Q: What does SOGGA give for the (112̄0) surface plane of AlInO₃ in R3c, No. 161 (10.3 Å thick film) (remark: doubtful: it includes the strain energy of another functional's geometry)?
A: The surface energy is 1.45 J/m².

Q: What does r2SCAN+rVV10 give for the (11-20) surface of Co3Zn in P-6m2 (5.0 Å film)?
A: The calculated band gap is 0.00 eV.

Q: What does LDA give for GaIn in Cmmm, No. 65?
A: The density of states within about 0.4 eV of the Fermi level is 0.423 states/eV per atom.

Q: What does PBEsol give for the (110) surface of TaOsSb in F-43m (6.5 Å film)?
A: The work function is 4.39 eV.

Task: estimate the BEEF-vdW result for Pd₄Lu in I4/m, No. 87 (remark: doubtful: it includes the strain energy of another functional's geometry).
Answer: energy of formation -0.65 eV per atom

Q: What does HSE06 give for a substitutional Si impurity at the C site (SiC) (next to 6 Ti) in NbTi₃C₂N₂ in R3m, No. 160 (1 out of 8)?
A: The density of states within about 0.4 eV of the Fermi level is 0.275 states/eV per atom.

Task: estimate the PET-OMat-S (machine-learned potential) result for CuZrGe in P4/nmm, No. 129.
Answer: volume 16.5 Å³ per atom

Task: estimate the PET-OMat-S (machine-learned potential) result for Y6Zn3SiGe2 in C2/m.
Answer: volume 22.3 Å³ per atom

Task: estimate the optPBE-vdW result for a neutral F vacancy in Ba2Fe2OSe2F2 in I4/mmm (36-atom cell).
Answer: density of states within about 0.4 eV of the Fermi level 0.362 states/eV per atom, spin polarisation near the Fermi level -56.18 %, net spin moment of the cell 30.98 μB and largest spin moment on one atom 3.366 μB

Q: What does HSE06 give for a neutral Br antisite on the Cl site (BrCl) in HfRb₂ClBr₅ in I4mm, No. 107 (cell size N_atoms = 36)?
A: The calculated widest gap near the Fermi level is 4.353 eV and the calculated gap between filled and empty levels is 4.353 eV.

Task: estimate the PBEsol result for Ga₆In₅AlO₁₈ in P1, No. 1.
Answer: energy of formation -1.80 eV per atom

Q: What does r2SCAN give for Zn₃Au₄Hf in Cmmm, No. 65?
A: The volume is 16.5 Å³ per atom.